DFT results

r2SCAN gives α-WB [I41/amd] a magnetic moment of 0.00 μ_B/atom.

r²SCAN+rVV10 gives I-43d Bi4Si3O12(110) on I23 Bi12GeO20(110) an interfacial work of separation of 0.825 J m-2, a d_min (film–substrate) of 2.14 Å and an interface dipole of 0.401 eV.

r²SCAN+rVV10 predicts that Fm-3m Cs2TeBr6(100) deposited on P63mc ZnO(11-20) has an interfacial work of separation of 0.299 J m-2, a d_min (film–substrate) of 2.54 Å and an interface dipole of -1.24 eV.

r²SCAN+rVV10 with HSE06 band edges gives the Mg-terminated KMgF3(001)/Al(001) interface an n-type Schottky barrier height of 3.84 eV.

When the interface of AlSb with InAs is measured, the conduction band offset is 1.35 eV (in size) and the valence band offset is 0.13 eV (in size). HSE06+SOC gives AlSb/InAs on AlSb(001) a conduction band offset Ec(InAs) − Ec(AlSb) of -1.47 eV, a valence band offset Ev(AlSb) − Ev(InAs) of 0.105 eV, a calculated band gap Eg of AlSb of 1.54 eV and a calculated band gap Eg of InAs of 0.175 eV.

r²SCAN+rVV10 with HSE06 band edges predicts that R-3m NaScO2(10-14) with an I41/amd Sn(110) overlayer, coincidence cell 2 (remark: this method failed a lab check: a barrier's change between two metals on one substrate) has an n-type Schottky barrier height of 2.83 eV and a p-type Schottky barrier height of 2.96 eV.

r²SCAN+rVV10 with HSE06 band edges predicts that I4/mmm Ba2SnO4(001) with a Fd-3m YNi2(110) overlayer (remark: this method failed a lab check: a barrier's change between two metals on one substrate) has an n-type Schottky barrier height of 0.204 eV and a p-type Schottky barrier height of 4.22 eV.

r²SCAN+rVV10 gives the Al-terminated Ti2AlC(0001)/TiN(001) interface an interfacial work of separation of 1.48 J m-2, a Wad (capped at 2γ_metal) of 1.48 J m-2, a Young's contact angle of 99.9 degrees and a separation between the metal and substrate slabs of 2.18 Å.

r²SCAN+rVV10 predicts that I4/mcm Ta2B(101) deposited on Fm-3m Pt(110), coincidence cell 4 has an interfacial work of separation of 7.06 J m-2, a d_min (film–substrate) of 2.10 Å and a work function of Ta2B minus that of Pt of -1.80 eV.

r2SCAN predicts that the Zn3Co–amorphous HfO2 interface (remark: a learned potential made the glass) has a vacuum work function of the separated metal slab of 4.06 eV and an unrelaxed W_sep of 0.984 J m-2.

r²SCAN+rVV10 with HSE06 band edges gives the Fm-3m RbCl(100)/Ia-3 Lu2O3(100) interface a valence band offset Ev(RbCl) − Ev(Lu2O3) of -1.17 eV and a conduction band offset Ec(RbCl) − Ec(Lu2O3) of -0.596 eV.

HSE06+SOC predicts that Si0.9375Ge0.0625/Si0.3125Ge0.6875 on Si(001) has a conduction band offset Ec(Si0.3125Ge0.6875) − Ec(Si0.9375Ge0.0625) of 0.229 eV, a valence band offset Ev(Si0.9375Ge0.0625) − Ev(Si0.3125Ge0.6875) of -0.651 eV, a calculated band gap Eg of Si0.9375Ge0.0625 of 1.07 eV and a calculated band gap Eg of Si0.3125Ge0.6875 of 0.651 eV.

HSE06+SOC predicts that the Ge0.875Si0.125–In0.0625Al0.75Ga0.1875As0.8125P0.1875 heterointerface grown on GaAs(110) (remark: this method failed a lab check: barrier for electrons) has a conduction band offset Ec(In0.0625Al0.75Ga0.1875As0.8125P0.1875) − Ec(Si0.125Ge0.875) of 0.125 eV.

HSE06 with r²SCAN's spin-orbit shift predicts that CaI2 on MoSTe has a calculated band gap Eg of MoSTe of 1.49 eV and a calculated band gap Eg of CaI2 of 4.65 eV.

r²SCAN+rVV10 predicts that Fm-3m NbN(100) deposited on R-3m RbLaSe2(10-14) (remark: this method failed a lab check: work of separation) has an interfacial work of separation of 0.848 J m-2.

r²SCAN+rVV10 predicts that I4/mmm Ba2ZnN2(001) deposited on P42/mnm SnO2(100), coincidence cell 3 has an interfacial work of separation of 1.09 J m-2, a d_min (film–substrate) of 2.62 Å and an interface dipole of -4.12 eV.